SrCa11 (P4/mmm), neutral Ca vacancy (site 3 of 5), 24-atom cell by r²SCAN-L -> density of states within about 0.4 eV of the Fermi level 1.214 states/eV per atom
HfNb2TiO8 (Pm), neutral O vacancy (site 1 of 8), 24-atom cell, from the pure elements by hybrid DFT (HSE06) (remark: doubtful: it includes the strain energy of another functional's geometry) -> formation energy 5.43 eV
Fe4MoNb3Ti4 (P2/m) by DFT (r2SCAN) -> mean distance from Mo to its 6 nearest neighbours 2.527 Å, mean distance from Nb to its 6 nearest neighbours 2.549 Å
ScPtAg (P4/nmm), (001) surface, 8.7 Å film by DFT (PBEsol) -> work function 4.73 eV
GaAgMg2Se2S2 (Fmm2) by DFT (LDA) -> mean electron effective mass 0.17 electron masses
Au3Ca2Sr (P4/mmm), (101) surface, 13.8 Å thin film by rev-vdW-DF2 (remark: doubtful: it includes the strain energy of another functional's geometry) -> surface energy 0.92 J/m²
BiSb3SeTe5, neutral Bi-on-Te antisite (Bi(Te)) (site 3 of 5) in a sheet, supercell of 20 atoms by DFT (LDA) -> calculated widest gap near the Fermi level 0.512 eV, calculated gap between filled and empty levels 0.000 eV
γ-TiAl (P4/mmm), Cd substituting for Al, 1 in 16 by hybrid DFT (HSE06) (remark: doubtful) -> substitution energy 1.09 eV
PdKCsH4 (I-4m2) by HISS+SOC -> calculated smallest direct gap 4.140 eV
CdCuAgSiTe4 (I-4), Pb substituting for Cu (Pb(Cu)), 20% Pb substitution by hybrid DFT (HSE06) -> calculated gap between filled and empty levels 0.000 eV
PdBaO3 (C2/m), (100) surface, 4.9 Å thin film by MACE-MPA-0+D3(BJ) (machine-learned potential) -> surface energy 0.69 J/m²
Ga5NPAs3 (Cm) by hybrid DFT (HSE06) -> calculated widest gap near the Fermi level 0.664 eV, calculated gap between filled and empty levels 0.664 eV
AgAu2 (I41/amd), neutral missing Ag atom (v(Ag)), supercell of 24 atoms by HSE03 -> density of states within about 0.4 eV of the Fermi level 0.272 states/eV per atom
Fe2Y3B2N3 (I4/mmm), (100) surface, 6.8 Å thin film by DFT (PBEsol) -> calculated band gap 0.00 eV
Ni3Pt5Fe2 (P4/mmm) by DFT (PBEsol) -> calculated band gap 0.00 eV
Ca2MgPd3Sb4 (P-4m2), Sc substituting for Ca, 1 in 8 by hybrid DFT (HSE06) -> substitution energy 0.73 eV